Simulation summary

With r2SCAN, we obtain for Cu3Ag3P2S8 (P1, No. 1) an elastic stiffness C11 of 127 GPa, an elastic stiffness C12 of 49.5 GPa, an elastic stiffness C13 of 53.1 GPa, an elastic stiffness C22 of 98.1 GPa, an elastic stiffness C23 of 57.8 GPa and an elastic stiffness C33 of 99.8 GPa.
Calculations on Cd2EuAs2 (P-3m1, No. 164) with HSE06 yield a calculated minimum direct band gap of 0.47 eV.